First-principles data

Compound  Space group  System  Functional  Remark  Result
Ni₂ZrSi₂  #139  iron on the nickel site (FeNi), sublattice concentration 1/10  r2SCAN+rVV10  -  N(E) within ~0.4 eV of E_F 0.562 states/eV per atom
ZrHf₄C₄  #87  -  r2SCAN+SOC  -  N(E) within ~0.4 eV of E_F 0.261 states/eV per atom
Au3Cu  I4/mmm  (100) surface, 4.0 Å film  DFT-PBEsol  -  WF 5.23 eV
V₆HfP₄  #187  neutral vacant phosphorus site (Va_P) (6-fold site), 33-atom supercell, referenced to the pure elements  DFT-PBEsol  -  ΔE_f 3.79 eV
HfTiV10  C2/m  -  PET-OMAD-S (machine-learned potential)  -  Debye temperature derived from elastic moduli 266.9 K
SrGaSb  Pnma  (100) surface, 12.1 Å film  DFT (r2SCAN)  -  calculated energy gap 0.00 eV
Co₅Ge  #65  neutral vacant cobalt site (VCo) (site 3 of 3), 36-atom simulation cell, Co-rich chemical potentials  r2SCAN+rVV10  doubtful: it includes the strain energy of another functional's geometry  ΔE_f 1.50 eV
In₇Ag₄Au  #38  neutral interstitial boron (Bᵢ), 24-atom supercell, referenced to the pure elements  hybrid DFT (HSE06)  doubtful: it includes the strain energy of another functional's geometry  ΔE_f 1.94 eV
In₂Pt₄HfSc  #187  tungsten on the hafnium site (WHf), sublattice concentration 1/4  rev-vdW-DF2  -  N(E) within ~0.4 eV of E_F 0.507 states/eV per atom
ZnPtHf  #63  (100)-oriented surface, 8.6 Å slab  DFT-PBEsol  -  calculated energy gap 0.00 eV
Mo₂WTaC₄  #156  -  r2SCAN+SOC  doubtful: it includes the strain energy of another functional's geometry  ΔE_f -0.24 eV atom⁻¹
HfTi2O  -  (100) film, about 9 Å thick (on the ordered crystal's own axes), with Mo for the outermost Ti  DFT (r2SCAN)  -  WF 3.95 eV
BiIn₄Ag₁₅  #123  neutral vacant indium site (VIn) (site 1 of 2), 40-atom supercell, referenced to the pure elements  DFT (r2SCAN)  doubtful  ΔE_f 0.83 eV
V₃Ti  #63  (001)-oriented surface, 8.4 Å slab  DFT-PBEsol  -  N(E) within ~0.2 eV of E_F 1.587 states/eV per atom
Sn₂Pd₄MgSr  #166  (112̄0)-oriented surface, 11.3 Å slab  HSE12s  -  WF 3.89 eV
Sn₂TiPb₃O₉  #156  indium on the lead site (InPb) (site 3 of 3), sublattice concentration 1/6  hybrid DFT (HSE06)  doubtful  calculated largest energy gap near the Fermi level 0.873 eV; total spin moment m_s of the cell 0.500 μ_B; highest spin magnetic moment among all atomic sites 0.245 μ_B